First-principles data

Ca2 Cu2 Ge1 Pd5 (space group P4/mbm, tetragonal) was studied in r2SCAN, where its electrons per atom (filled shells, Pd 4d) equals 9.5, its band centre from the Fermi level (filled shells, Pd 4d) equals -2.87 eV, its electrons per atom (filled shells, Cu 3d) equals 9.8, its band centre from the Fermi level (filled shells, Cu 3d) equals -2.69 eV, its electrons per atom (filled shells, Ge 4s) equals 1.5 and its band centre from the Fermi level (filled shells, Ge 4s) equals -8.59 eV.